optPBE-vdW gives a Hf_Y center in AlFe3Y2 (R-3m) (1 out of 8) a density of states within about 0.4 eV of the Fermi level of 0.946 states/eV per atom, a spin polarisation near the Fermi level of -19.04 %, a net spin moment of the cell of 14.08 μB and a largest spin moment on one atom of 1.534 μB.

rVV10 gives Pd4S7Se (P3m1) a density of states within about 0.4 eV of the Fermi level of 0.370 states/eV per atom and an energy of mixing from PdSe2 and PdS2 in the P-3m1 structure of 1.657 meV/atom.

r2SCAN+rVV10 gives Mo substituting for Nb in Nb2Ni (I4/mcm) (1 in 16) a density of states within about 0.4 eV of the Fermi level of 0.982 states/eV per atom.

rev-vdW-DF2 predicts that beta-MoB2 (R-3m) has a density of states within about 0.4 eV of the Fermi level of 0.297 states/eV per atom.

DFT-PBEsol predicts that a Mo_V center in SbSiV (P4/nmm) (1 out of 8) has a density of states within about 0.4 eV of the Fermi level of 0.309 states/eV per atom.

WC gives a neutral B_i center in AgCu6Ni (Pm) (32 atoms per supercell) a density of states within about 0.4 eV of the Fermi level of 0.373 states/eV per atom.

SG4 gives a Zr_Nb center (next to 2 Al and 12 Nb) in AlNb8 (Fmmm) (12.5% Zr-doped) a density of states within about 0.4 eV of the Fermi level of 1.127 states/eV per atom.

LAK predicts that Ta substituting for Zr in LaZrSi (P4/nmm) (1 in 8) has a density of states within about 0.4 eV of the Fermi level of 0.989 states/eV per atom.